{"formula": "rhombohedral ordered BSe0.5S0.5", "sg": "R3m, no. 160", "xc": "r2SCAN+rVV10", "volume [Å³/atom]": 15}
{"formula": "orthorhombic ScPdGa4", "sg": "Cmcm, no. 63", "xc": "DFT (r2SCAN)", "volume [Å³/atom]": 17}